DFT results

VSiO3 (C2/c) (at 300 K) was studied in r2SCAN+U, where its a-axis phonon thermal conductivity κ_ph equals 18 W/(m·K), its κ_L,b equals 17 W/(m·K) and its phonon thermal conductivity parallel to c equals 24 W/(m·K).

Within DFT (r2SCAN), Sm3RuO7 (Amm2) is found to have a minimum Ru–O interatomic distance of 1.91 angstrom and a minimum Sm–O interatomic distance of 2.26 angstrom.